First-principles data

[rev-vdW-DF2 with spin-orbit coupling] a 5-layer stack of BN in Ab Ca Ac Cb Bc stacking, sites lettered from the bottom, anions in capitals (remark: not checked against measurements): conduction band minimum relative to the vacuum above (at M) = -1.736 eV, share of the conduction band minimum on layer 1 from the bottom = 1 %, share of the conduction band minimum on layer 2 from the bottom = 8 %, share of the conduction band minimum on layer 3 from the bottom = 24 %, share of the conduction band minimum on layer 4 from the bottom = 42 %, share of the conduction band minimum on layer 5 from the bottom = 26 %
[rev-vdW-DF2 with spin-orbit coupling] 5-layer stack of MoS2 in AbA CaC BcB CaC AcA stacking, sites labeled bottom to top, uppercase for anions and lowercase for cations (remark: not checked against measurements): conduction band minimum relative to the vacuum above (at 0.56 of the way from Γ to K) = -4.623 eV, share of the conduction band minimum on layer 1 from the bottom = 5 %, share of the conduction band minimum on layer 2 from the bottom = 21 %, share of the conduction band minimum on layer 3 from the bottom = 42 %, share of the conduction band minimum on layer 4 from the bottom = 25 %, share of the conduction band minimum on layer 5 from the bottom = 7 %
[rev-vdW-DF2 with spin-orbit coupling] 5-layer stack of WSe2 in AbA BcB AbA BaB CbC stacking, sites labeled bottom to top, uppercase for anions and lowercase for cations (remark: not checked against measurements): conduction band minimum relative to the vacuum above (at 0.56 of the way from Γ to K) = -4.029 eV, share of the conduction band minimum on layer 1 from the bottom = 13 %, share of the conduction band minimum on layer 2 from the bottom = 26 %, share of the conduction band minimum on layer 3 from the bottom = 42 %, share of the conduction band minimum on layer 4 from the bottom = 14 %, share of the conduction band minimum on layer 5 from the bottom = 4 %
[HSE06 on r2SCAN+rVV10 geometries] 5 ML film of WS2 with layer sequence (AbA)(BcB)(CaC)(AbA)(BcB), sites labeled bottom to top, uppercase for anions and lowercase for cations (remark: not checked against measurements): conduction band minimum relative to the vacuum above (at K) = -3.993 eV, share of the conduction band minimum on layer 1 from the bottom = 100 %, share of the conduction band minimum on layer 2 from the bottom = 0.00 %, share of the conduction band minimum on layer 3 from the bottom = 0.00 %, share of the conduction band minimum on layer 4 from the bottom = 0.00 %, share of the conduction band minimum on layer 5 from the bottom = 0.00 %